| Formula | Symmetry | System | experiment | Theory | Remark | Result |
|---|---|---|---|---|---|---|
| P(OMe)3 adsorbed on α-cristobalite SiO2(101) with 4.9 single silanols per nm² | - | coverage 0.61 per nm², intact | - | r2SCAN+rVV10 | this method missed its lab check | energy of adsorption, negative when adsorption is favorable -0.82 eV |
| gas-phase reaction Ni(CO)3(thf) → Ni(CO)3 + THF | - | thf: tetrahydrofuran | - | a collision-limit estimate on ωB97M(2)//PBE0-D3(BJ) | not checked against measurements | log10(k∞,max/s⁻¹) at 200 °C 9.6; log10(k∞,max/s⁻¹) at 300 °C 11.1; log10(k∞,max/s⁻¹) at 400 °C 12.1 |
| bare C54-phase TiSi2(001) | - | tetrakis(dimethylamido)hafnium adsorbed, 1.57 nm² cell | - | transition-state theory on r2SCAN+rVV10 | not checked against measurements; the slab has a lower form | Arrhenius activation energy Ea,des for desorption of the intact molecule, T = 250 °C 3.37 eV; log10 of the attempt frequency for molecular desorption in s⁻¹ at 250 °C 23.7; log10(k_des/s⁻¹) for molecular desorption at 150 °C -16.4; log10(k_des/s⁻¹) for molecular desorption at 250 °C -8.7; log10(k_des/s⁻¹) for molecular desorption at 350 °C -3.6; log10(k_des/s⁻¹) for molecular desorption at 450 °C 0.2 |
| Ru(C4H6)⁺ + CO + 2e⁻ channel in electron ionization of gas-phase Ru(C4H6)(CO) | - | ligand: butadiene | - | B2GP-PLYP-D3(BJ)//ωB97X-D3(BJ) | not checked against measurements | Eth (thermochemical, 0 K) 8.88 eV |
| cyclo[C(CH2CH3)(SiCl)CHCHCHCH]* → cyclo[C(CH2CH3)(Si)CHCHCHCH]* + Cl* on Si-terminated IrSi(011) (b < a < c) | - | - | - | harmonic transition-state theory on rev-vdW-DF2 | this method missed its lab check on barriers; the saddle has no imaginary mode on a rigid slab | log10 of the rate constant of the forward reaction in s⁻¹ at 200 °C 10.0; log10 of the rate constant of the forward reaction in s⁻¹ at 300 °C 10.5; log10 of the rate constant of the forward reaction in s⁻¹ at 400 °C 10.8; log10 of the reverse rate coefficient in s⁻¹ per surface site at 300 °C, for unit coverages of the reacting species 10.4 |
| the gas-phase ion-pair formation e⁻ + Ni(CO)2(CNMe) → Ni(CO)2⁺ + CNMe⁻ (as loosely held pieces) + e⁻ | - | CNMe: methyl isocyanide | - | B2GP-PLYP-D3(BJ)//ωB97X-D3(BJ) | not checked against measurements; the double hybrid and the other functionals disagree | Eth (thermochemical, 0 K) 11.10 eV |
| Mo | Im-3m, #229 | interstitial helium atom at the 1/2⟨111⟩ edge dislocation, Burgers vector 1/2⟨111⟩, line along ⟨112⟩, glide plane (110), one defect per 7.7 Å of line | - | RPBE on PBEsol geometries | the same calculation in r2SCAN missed its lab check in other metals | Eb to the dislocation, positive if attractive 2.23 eV |
| model native oxide of Cu: Cu2O(100), bridging OH coverage 5.6 per nm² | - | reaction [C5H7O2]* + Ru(tmm)(CO)3 → [C5H7O2]Ru(tmm)(CO)2* + CO (Ru(tmm)(CO)3 = tricarbonyl(trimethylenemethane)ruthenium) at a full inhibitor layer of acetylacetone (enol) (bound by Hacac + OH* → C5H7O2* + H2O; 2.8 per nm²), less one molecule per cell,, 1.43 nm² cell | - | HSE06-D3(BJ)//r2SCAN+rVV10 | not checked against measurements | reaction energy from the separated reactants to the adsorbed products 1.15 eV |
| an isolated pair of neutral P and V atoms | - | lowest electronic state found, head-on collision, by centre-of-mass energy | - | scalar-relativistic CCSD(T) | not checked against measurements | r_min(E = 1 eV) 1.631 Å; r_min(E = 3 eV) 1.554 Å; r_min(E = 10 eV) 1.394 Å; r_min(E = 100 eV) 0.917 Å; r_min(E = 300 eV) 0.688 Å; r_min(E = 1000 eV) 0.4503 Å |
| WSi2 (2 1 1) surface | I4/mmm, #139 | outer planes as cut: Si/Si/W/Si at depths of 0.0/0.5/0.9/1.4 Å, axes: 3.2 × 3.2 × 7.9 Å | WSi2 (I4/mmm): work function = 4.62 eV | optB88-vdW//rev-vdW-DF2 | not checked against measurements | E_vac − EF 5.23 eV |
| Ni2Si (1 0 1) surface | Pnma, #62 | outer planes as cut: Si/Ni/Ni/Ni at depths of 0.0/0.3/0.6/0.7 Å, axes: 5.0 × 3.7 × 7.0 Å | Ni2Si (Pnma): work function = 4.9 eV | r2SCAN+rVV10//rev-vdW-DF2 | not checked against measurements | E_vac − EF 5.02 eV |
| an isolated pair of neutral Ag and Au atoms | - | lowest electronic state found, relative to the separate atoms | - | scalar-relativistic ωB97M-V | not checked against measurements | interatomic potential energy U(r) at r = 0.4 Å 8232.8 eV; interatomic potential energy U(r) at r = 0.45 Å 5726.3 eV; interatomic potential energy U(r) at r = 0.5 Å 4106.6 eV; interatomic potential energy U(r) at r = 0.6 Å 2264.5 eV; interatomic potential energy U(r) at r = 0.7 Å 1301.8 eV; interatomic potential energy U(r) at r = 0.8 Å 764.2 eV |
| amorphous Al2O3 with 7.2 OH per nm² | - | surface Al atom (bonded to 4 O, and to F of the adsorbate; 1.5 Å below the adsorbate-free surface's top heavy atom) beside reacted ClF3 (split into ClFO (with O from the slab, with no bond to the surface) and 2 × F (on Al)), coverage 0.90 per nm² | - | PBEsol ΔSCF on r2SCAN+rVV10 geometries | its lab check passed, but had no case like this; one small patch, and a learned potential made the glass; the surface is metastable, as it has a lower form; its calibration, in a metal, may not carry over; other products may be lower | Al 2p3/2 core-level binding energy (CLBE, from the surface's pre-adsorption vacuum level, aligned to one measured peak) 79.59 eV |
| low-density amorphous InGaZnO4 (4.75 g/cm³) | - | In atom (bonded to 5 O at 2.08 to 2.27 Å), defect-free, quenched sample 3 | - | HSE06 on r2SCAN geometries | such values missed their lab check, which had only other elements; a learned potential made the glass | C_Q(¹¹⁵In) -51 MHz |
| near-interface V_O in a HfO2/SiO2/Si(001) heterostructure | - | 0.5 Å into the amorphous SiO2 from interface 2, the first interface of SiO2 with HfO2, at a site bonded to 2 Hf + 1 Si | - | TASK | one site in one model; one charge is only metastable; the defect moves or rebonds away from this site; a nearby site is lower; a lower state of another sort isn't counted; the same calculation in HSE06 missed its lab check | +2/+1 CTL with respect to the VBM of Si 1.84 eV |
| wurtzite-type AlN with calcium substituted on 8.33% and zirconium on 8.33% of the cation sites | - | stress-free, one quasi-random Al40Ca4Zr4N48 cell | - | HSE | not checked against measurements | unit-cell parameter a 3.208 Å; c-axis length 5.042 Å |
| B1 TiC | - | interstitial H, in the lowest form on its migration path | - | r²SCAN | not checked against measurements | lowest principal elastic dipole moment (positive sign: defect expands the lattice) 2.1 eV; intermediate principal elastic dipole component (sign convention: positive = expansive) 5.4 eV; maximum eigenvalue of the elastic dipole tensor Pij (positive = expansive) 5.4 eV |
| MoO2Cl2 on unpassivated, bare Rh(111) | - | coverage 1.01 per nm², intact | - | vdW-DF2 | the same calculation in r2SCAN+rVV10 missed its lab check; at best metastable, as a reacted form is lower in r2SCAN+rVV10 | energy of adsorption, negative when adsorption is favorable -1.07 eV |
| bare Cu(111) vs. a-HfO2 (6.7 OH/nm²) | - | initial uptake of (cyclopentadienyl)tris(dimethylamido)hafnium after the inhibitor pyrrole (100 Pa; a layer with a one-molecule gap in each cell wherever it stays), precursor at 10 Pa | - | transition-state theory on r2SCAN+rVV10 (no better than guessing on published processes) | this method missed its lab check on sticking probabilities; first steps on ideal surfaces, not a film's selectivity; one patch of a glass that a learned potential made; this approach missed its lab check on selectivity; uptake on Cu(111) is rough; uptake on HfO2 is rough | log10 of the Cu(111)/HfO2 uptake rate ratio at 150 °C -0.6 |
| Ru(0001) (clean surface) | - | reaction HfCpCl3 → Hf(C5H5)Cl2* + Cl* (HfCpCl3 = trichloro(cyclopentadienyl)hafnium) at a full inhibitor layer of bis(dimethylamino)dimethylsilane (bound by SiMe2(NMe2)2 → SiC6H17N2* + ½ H2; 1.9 per nm²), 1.57 nm² cell | - | optB88-vdW//r2SCAN+rVV10 | not checked against measurements; the inhibitors move aside, over an unknown barrier | reaction energy from the separated reactants to the adsorbed products -1.02 eV |
| Si(100)-(2×1):H with one H on each dimer atom | - | etch step (*O)(*Si)(*SiH)SiF + HF(g) → (*O)(*Si)SiF2 + *SiH2 (HF breaking the Si-Si dimer bond; O inserted in one of its back bonds), 1.18 nm² cell | - | HSE06-D3(BJ)//r2SCAN+rVV10 | not checked against measurements | initial-state adsorption energy E_ads (negative values indicate binding) -0.31 eV; ΔE from the separated reactants to the product -1.73 eV |
| gallium zinc oxide (amorphous, 1 Ga per 5 Zn) | - | O atom (bonded to 4 Zn; 3.70 Å from the defect) (the lower in coupling of 2 such) at interstitial H (charge -1; as a hydroxyl; nearest metals Zn at 2.3 Å, Zn at 2.4 Å, Ga at 2.5 Å, Zn at 2.5 Å and Zn at 2.6 Å) | - | r²SCAN | such values missed their lab check; a learned potential made the glass; it may ionize in a larger cell; metals trap two of the electrons, and in HSE06 such forms are almost never as stable as charge +1; includes a lasting rearrangement of the glass | ¹⁷O quadrupole coupling constant (C_Q) -2.39 MHz; asymmetry parameter η of the electric field gradient tensor 0.58 |
| Nb at an W site in a-W2N | - | mean over sites | - | r²SCAN | a learned potential made the glass | Bader charge on the Nb atom 0.95 e; atoms-in-molecules (AIM) volume of Nb 13.8 Å^3; local magnetic moment of Nb 0.0 μB; dNN of Nb 2.37 Å |
| diffusion of the Ru self-interstitial along the coincidence interface of RuAl(110) with Ti(0001) | - | matched at 10:18 surface cells, rotated by 5.3°, Ti strained by -2.2% and -4.2% | - | r²SCAN | this method missed its lab check; an idealized interface | Em along [001] 1.47 eV; Em along [1-10] 1.47 eV; lowest-direction migration energy relative to bulk 1.40 eV; migration barrier in the easiest direction minus the bulk's, plus the segregation energy -2.92 eV |
| Ta | Im-3m, #229 | migration of the Ag interstitial | - | PBEsol on r2SCAN geometries | not checked against measurements | highest saddle-point energy along the Ag diffusion path relative to bulk Ag 5.60 eV |
| F substituting for one Ni atom at a depth of 4.0 Å in Ni/Si-terminated NiSi(111) | - | axes b < a < c, F relaxes off the site | - | rev-vdW-DF2 | - | height of F relative to the top atomic plane of the clean surface -4.54 Å; displacement Δr of F from its nominal lattice site 1.00 Å; shortest F–Si distance 1.83 Å; F Bader charge -0.98 e; maximum host-atom displacement 0.46 Å |
| N + Br system (two neutral atoms in free space) | - | lowest electronic state found, relative to the separate atoms | - | scalar-relativistic CCSD(T) | not checked against measurements | interatomic potential energy U(r) at r = 0.5 Å 526.0 eV; interatomic potential energy U(r) at r = 0.6 Å 305.7 eV; interatomic potential energy U(r) at r = 0.7 Å 187.2 eV; interatomic potential energy U(r) at r = 0.8 Å 114.0 eV; interatomic potential energy U(r) at r = 0.9 Å 67.35 eV; interatomic potential energy U(r) at r = 1 Å 38.46 eV |
| V_O in a-Ga-Zn-O (Ga:Zn = 5:1) | - | 174-atom sample no. 6 | - | HISS + transition-state theory with r2SCAN prefactors | a learned potential made the glass; not checked against measurements | activation energy of the defect's diffusivity at charge +2, 100 to 400 °C 1.90 eV; log10 D0 (cm²/s), q = +2, 100–400 °C -0.2 |
| MoP | P-6m2, #187 | isolated [0001] wire in vacuum, 0.59 nm in diameter,, 6 atoms per repeat, as Mo3P3 | - | RPBE on rescaled r2SCAN geometries | not checked against measurements | energy per atom relative to the bulk crystal at 0 K 0.940 eV per atom; (E − E_bulk)/A at 0 K (A the nominal surface area) 1.52 J/m2 |
| Al_Zr–V_O pair at the 180° domain wall lying in the (100) plane of the polar o-phase (Pca2₁) of ZrO2 | - | with the tetragonal pattern reversed and the polar layers in register, charge +1, defect at (0, 0, 0) and (0.25, -0.25, 0.25) of the non-polar parent's cell, 3-fold O site, one defect per 51 Å² of wall, wall moving with oxygen crossing the cation plane | - | r2SCAN on r2SCAN+rVV10 geometries | not checked against measurements; the defect changes its form as the wall passes; a layer can be half reversed, so the wall's places are only nominal; uncorrected for its images' field, which can attract the wall | largest overall uphill energy for the domain wall to get past the defect, easier of the two directions 1.115 eV; overall energy barrier for the domain wall to pass the defect, harder direction 1.337 eV |
| indium zinc oxide (amorphous, 1 In per 1 Zn) | - | In atom (bonded to 6 O; 3.90 Å from the defect) at interstitial H (charge -1; as H on metal; nearest metals In at 1.8 Å, Zn at 2.3 Å, Zn at 2.7 Å, Zn at 2.9 Å and Zn at 3.0 Å) | - | HSE06 on r2SCAN geometries | such values missed their lab check, which had only other elements; a learned potential made the glass; usually not the lowest form at this charge; includes a lasting rearrangement of the glass | C_Q(¹¹⁵In) -372 MHz |
| CaAu2 | Imma, #74 | r2SCAN structure, axes a < b < c | - | HSE06 + Boltzmann transport with a constant mean free path | the same calculation in r2SCAN missed its lab check | effective carrier density derived from the magnitude of the averaged Hall coefficient at 295 K 1.39 ×10²² cm⁻³; Hall mobility per nm of mean free path at 295 K 2.96 cm²/(V s) |